Simulation summary

compound	system	method	remark	result
substrate-free HfO₂ film 6 cation layers thick, cut parallel to the (110) plane of the tetragonal P42/nmc crystal	indices based on a 3.6 × 3.6 × 5.2 Å unit cell, 1×2 supercell, no adsorbates, symmetry imposed	HSE06 on r2SCAN+rVV10 geometries	not checked against measurements; keeps its phase only while its symmetry is held	E_surf (mean of both faces) 1.76 J/m2; total energy relative to the bulk m-phase (P21/c) 630.8 meV per cation; unsigned vacuum potential jump ΔV_vac between opposite faces 0.00 eV
a free-standing (001) film of 5 cation layers cut from non-polar orthorhombic (Pbcn) ZrO2	indexed on a 5.0 × 5.6 × 5.2 Å cell, bare	HSE06 on r2SCAN+rVV10 geometries	not checked against measurements; the Pbcn crystal isn't quite a minimum	E_surf (mean of both faces) 1.63 J/m2; total energy relative to the bulk m-phase (P21/c) 687.0 meV per cation; unsigned vacuum potential jump ΔV_vac between opposite faces 1.23 eV
a free-standing (010) film of 6 cation layers cut from antipolar orthorhombic (Pbca) Hf0.5Zr0.5O2	indexed on a 10.0 × 5.2 × 5.1 Å cell, Hf and Zr in alternate planes, in-plane lattice relaxed, with areas as cut, bare	PBEsol on r2SCAN+rVV10 geometries	not checked against measurements	E_surf (mean of both faces) 1.68 J/m2; total energy relative to the bulk m-phase (P21/c) 485.4 meV per cation; ΔE_bulk of the parent phase relative to the m-phase (P21/c) 40.9 meV per cation; unsigned vacuum potential jump ΔV_vac between opposite faces 0.76 eV